Simulation summary

1. gas-phase ligand exchange between TaH3I2 and SiH4 to form TaH4I and SiH3I: transition-state theory with Eckart tunneling on CCSD(T)//ωB97X-D3(BJ) (remark: not checked against measurements; its basis overbinds saddles with such heavy atoms, so the barrier is probably too low) log10 of the rate constant in cm³ molecule⁻¹ s⁻¹ (100 °C, high-pressure limit) -27.4, log10 of the rate constant in cm³ molecule⁻¹ s⁻¹ (200 °C, high-pressure limit) -23.4, log10 of the rate constant in cm³ molecule⁻¹ s⁻¹ (300 °C, high-pressure limit) -20.7, log10 of the rate constant in cm³ molecule⁻¹ s⁻¹ (400 °C, high-pressure limit) -19.2
2. unsupported (11-20)-oriented slab of 8 cation layers from the P-3m1 hexagonal polymorph of La2O3, Miller indices referred to a 3.9 × 3.9 × 6.1 Å cell, 2 HF adsorbed per 41 Å² surface cell on each side: HSE06 on r2SCAN+rVV10 geometries (remark: not checked against measurements; sensitive to the arrangement of H) magnitude of the difference between its faces' vacuum levels 0.02 eV, change in ionisation energy from the bare film (from the bulk band edge, mean of both faces) 0.83 eV